vdW-DF-C09 predicts that BaZrAl4Ge4 (space group P2/m, no. 10) (remark: doubtful: the k-mesh, or the interpolation on it, may be too coarse) has a DOS near EF (about ±0.4 eV) of 0.372 states/eV per atom. SevenNet-0 (machine-learned potential) gives a neutral F interstitial in monoclinic NaOH (space group P21/m) (24-atom cell, from the pure elements) a defect formation enthalpy ΔHf of -2.11 eV. GGA-PBE predicts that the CaF2-type CoSi2(110) surface (5.6 Å film) has a work function of 4.67 eV. Measurements on CoSi2 (Fm-3m) find a work function of 4.4 eV (approximate mid-value of reported values). GGA-PBEsol gives the (110) surface of Mg2Si (space group Fm-3m) (11.2 Å film) a mean distance to the closest neighbouring atom of 2.703 angstrom, an extent of the slab's atomic coordinates along the surface normal of 9.044 angstrom and a smallest interatomic separation of 2.669 angstrom. PET-OMAD-S (machine-learned potential) predicts that the neutral Ag vacancy (V(Ag)) in BaAg2Se2 (space group I4/mmm, no. 139) (25-atom cell, from the pure elements) has a defect formation enthalpy ΔHf of 0.33 eV. GGA-PBE predicts that Ag substituting for Ti in TiTa2NbC4 (space group R3m) (1 in 4) has a length of lattice vector a of 3.164 angstrom, a cell length c of 30.96 angstrom, a ⟨d⟩ from the doped site to its 6 NNs of 2.338 angstrom and a ΔV/V (per-atom volumes) of 1.792 %. r2SCAN+D3(BJ)-ATM gives the neutral O vacancy (V(O)) (next to 1 Hf and 2 Zr) in Hf2ZrTiO8 (space group Pm, no. 6) (24-atom cell) a theoretical largest energy gap near the Fermi level of 2.998 eV and a theoretical electronic gap between occupied and empty levels of 0.192 eV. GGA-PBE predicts that the B2NP(11-20) surface (space group P3m1, no. 156) (5.8 Å film) has a theoretical direct gap Eg,dir of 1.084 eV. DFT-LDA gives the (001) surface of monoclinic HfO2 (space group P21/c) (7.9 Å film) an EA of 3.57 eV. Experiment gives HfO2 (phase not stated) an electron affinity of 2.5 eV. r2SCAN meta-GGA gives a neutral N interstitial in willemite-II Si3N4 (space group I-43d) (28-atom cell, N-rich) (remark: doubtful: it includes the strain energy of another functional's geometry) a defect formation enthalpy ΔHf of 4.62 eV. MACE-MPA-0 (machine-learned potential) predicts that Ta4NbVC2N4 (space group P3m1) has an E_form of -0.75 eV atom⁻¹. GGA-PBEsol predicts that LiWO3 (space group R-3c, no. 167) has a DOS near EF (about ±0.4 eV) of 0.276 states/eV per atom. rev-vdW-DF2 gives a Fe dopant on a Bi site (Fe(Bi)) (site 3 of 4) in Bi2Se (space group P-3m1, no. 164) (12.5% Fe) a DOS near EF (about ±0.4 eV) of 0.652 states/eV per atom, a spin polarization around the Fermi energy of -26.24 %, a total spin moment per cell of 2.399 μ_B and a maximum local spin moment of 2.388 μ_B. GGA-PBEsol gives a film, in (110) orientation, of RuRhAl2 (about 10 Å thick, with Ge for the outermost Al) a DOS near EF (about ±0.2 eV) of 0.469 states/eV per atom. PBE0 predicts that the (11-20) surface of KYF4 (space group R-3m) (6.0 Å film) has a theoretical energy band gap of 8.94 eV. rev-vdW-DF2 predicts that a Cl dopant on a Te site (Cl(Te)) (site 1 of 7) in Mo4STe7 (space group P3m1, no. 156) (4.76% Cl) has a length of lattice vector a of 3.474 angstrom, a cell length c of 27.57 angstrom, a ⟨d⟩ from the doped site to its 3 NNs of 2.489 angstrom and a ΔV/V (per-atom volumes) of -1.124 %.